First-principles data

BCl3 on an a-SiO2 slab with a surface density of 4.1 F per nm², molecular adsorption, coverage 0.69 nm⁻² by r2SCAN+rVV10 (remark: one small patch, and a learned potential made the glass; the surface is metastable, as it has a lower form; at best metastable, as a reacted form is lower in r2SCAN+rVV10) -> deformation energy of the surface 0.01 eV, deformation energy of the adsorbate 0.00 eV, interaction energy of the deformed adsorbate and surface -0.50 eV, nonlocal dispersion term of the adsorption energy -0.36 eV, zero-point energy change on adsorption 0.02 eV, highest harmonic wavenumber of the adsorbate 948 cm-1
CoCp(CO)2 adsorbed on Si(100)-(2×1), with one F on each dimer atom, molecular adsorption, coverage 0.85 nm⁻² by r2SCAN+rVV10 (remark: at best metastable, as a reacted form is lower in r2SCAN+rVV10) -> deformation energy of the surface 0.02 eV, deformation energy of the adsorbate 0.01 eV, interaction energy of the deformed adsorbate and surface -0.64 eV, nonlocal dispersion term of the adsorption energy -0.34 eV
1,3-dimethylimidazol-2-ylidene adsorbed on Ru(0001), with a quarter layer of O in hcp hollows (2×2), molecular adsorption, coverage 0.99 nm⁻² by r2SCAN+rVV10 (remark: a bond of the surface opens) -> deformation energy of the surface 3.85 eV, deformation energy of the adsorbate 2.33 eV, interaction energy of the deformed adsorbate and surface -9.01 eV, nonlocal dispersion term of the adsorption energy -0.83 eV
SiI4 adsorbed on the fluorinated α-Al2O3(0001) surface with a bridging F density of 15.3 nm⁻², molecular adsorption, coverage 0.73 nm⁻² by r2SCAN+rVV10 -> deformation energy of the surface 0.00 eV, deformation energy of the adsorbate 0.00 eV, interaction energy of the deformed adsorbate and surface -0.43 eV, nonlocal dispersion term of the adsorption energy -0.37 eV, zero-point energy change on adsorption 0.01 eV, highest harmonic wavenumber of the adsorbate 405 cm-1
Ti(OiPr)4 adsorbed on hydroxylated monoclinic HfO2(-111), with 2.3 terminal OH, 2.3 bridging OH and 2.3 H2O per nm², molecular adsorption, coverage 0.57 nm⁻² by r2SCAN+rVV10 (remark: a bond of the surface opens) -> deformation energy of the surface 1.97 eV, deformation energy of the adsorbate 2.26 eV, interaction energy of the deformed adsorbate and surface -6.81 eV, nonlocal dispersion term of the adsorption energy -1.30 eV
adsorbed ClF3 on a bare monoclinic ZrO2 (-111) surface, molecular adsorption, coverage 0.75 nm⁻² by r2SCAN+rVV10 (remark: at best metastable, as a reacted form is lower in r2SCAN+rVV10) -> deformation energy of the surface 0.54 eV, deformation energy of the adsorbate 0.75 eV, interaction energy of the deformed adsorbate and surface -3.15 eV, nonlocal dispersion term of the adsorption energy -0.27 eV, zero-point energy change on adsorption 0.02 eV, highest harmonic wavenumber of the adsorbate 598 cm-1
OH on unpassivated, bare Rh(111), molecular adsorption, coverage 1.01 nm⁻² by r2SCAN+rVV10 -> deformation energy of the surface 0.12 eV, deformation energy of the adsorbate 0.01 eV, interaction energy of the deformed adsorbate and surface -3.23 eV, nonlocal dispersion term of the adsorption energy -0.15 eV, zero-point energy change on adsorption 0.12 eV, highest harmonic wavenumber of the adsorbate 3775 cm-1